Calculated properties

At the r²SCAN+rVV10 level, interstitial H near the interface of amorphous Al2O3 on SnO(001) (5.3 Å into the SnO from interface 2, bonded to 1 O at charge +1, bonded to 2 Sn at charge -1) (remark: one site in one model; one charge is only metastable; the same calculation in HSE06 missed its lab check) shows a +1/0 trap level above the SnO valence band edge of 0.42 eV, a +1/-1 trap level above the SnO valence band edge of 0.27 eV and a 0/-1 trap level above the SnO valence band edge of 0.12 eV.